Computed values

HSE06+D3 predicts that CH<sub>3</sub>Cl<sub>3</sub>Sn [Pnma] (at p = 3 GPa) has a maximum distance from H to its first-shell neighbors of 1.084 Å and a relative volume change of -22.80 %.

HSE06 predicts that H8 Sn1 Sr2 [C2/m] ((001)-plane biaxial strain: -2%) has a maximum distance from H to its first-shell neighbors of 2.422 Å and a relative change in the (001) interplanar spacing of 1.033 %.

HSE06+D3 predicts that C<sub>20</sub>H<sub>16</sub>Br<sub>2</sub> [P-1] (at p = 3 GPa) has a maximum distance from H to its first-shell neighbors of 1.083 Å and a relative volume change of -15.60 %.

r2SCAN+D3(BJ) gives C<sub>8</sub>H<sub>6</sub>I<sub>4</sub> [P-1] (at p = 4.5 GPa) a maximum distance from H to its first-shell neighbors of 1.083 Å and a relative volume change of -18.51 %.

HSE06+D3 predicts that oxammite (C<sub>2</sub>H<sub>10</sub>N<sub>2</sub>O<sub>5</sub>) ((100)-plane biaxial strain: +1.6%) has a maximum distance from H to its first-shell neighbors of 1.036 Å and a relative change in the (100) interplanar spacing of -1.142 %.

HSE06+D3 gives phenanthrene (C<sub>14</sub>H<sub>10</sub>) (at p = 2 GPa) a maximum distance from H to its first-shell neighbors of 1.084 Å and a relative volume change of -11.83 %.

r2SCAN+D3(BJ) gives C<sub>9</sub>H<sub>8</sub>INO<sub>2</sub>S [P-1] (at p = 1.5 GPa) a maximum distance from H to its first-shell neighbors of 1.092 Å and a relative volume change of -9.391 %.

r2SCAN+D3(BJ) predicts that C10H6S2 [P-1] has a maximum distance from H to its first-shell neighbors of 1.083 Å.

r2SCAN+D3(BJ) predicts that C<sub>14</sub>H<sub>12</sub>O<sub>8</sub>S<sub>4</sub> [P-1] (+2.4% uniaxial strain parallel to [100]) has a maximum distance from H to its first-shell neighbors of 1.090 Å and a mean transverse strain ε<sub>trans</sub> of -0.951 %.

r2SCAN+D3(BJ) predicts that C4H4GaI3N2 [P-1] (+1.6% biaxial strain in the (001) plane) has a maximum distance from H to its first-shell neighbors of 1.083 Å and a relative change in the (001) interplanar spacing of -1.149 %.

r2SCAN+D3(BJ) predicts that C<sub>4</sub>H<sub>6</sub>N<sub>4</sub>O<sub>3</sub>S<sub>2</sub> [P-1] ((100)-plane biaxial strain: -0.5%) has a maximum distance from H to its first-shell neighbors of 1.093 Å.

r2SCAN gives C4H12I4N2 [P-1] (at 8 GPa) a maximum distance from H to its first-shell neighbors of 1.089 Å and a relative volume change of -27.01 %.

r2SCAN+D3(BJ) predicts that C<sub>12</sub>H<sub>6</sub>N<sub>2</sub>O<sub>2</sub>S<sub>2</sub> [P2<sub>1</sub>/c] (at p = 2 GPa) has a maximum distance from H to its first-shell neighbors of 1.079 Å and a relative volume change of -9.251 %.

r2SCAN+D3(BJ) gives C5H5BrClN [Pca21] (at 1.5 GPa) a maximum distance from H to its first-shell neighbors of 1.081 Å and a relative volume change of -8.061 %.

HSE06+D3 gives Ge2 H4 O2 S1 Se1 [Pc] (at p = 2 GPa) a maximum distance from H to its first-shell neighbors of 1.516 Å and a relative volume change of -10.05 %.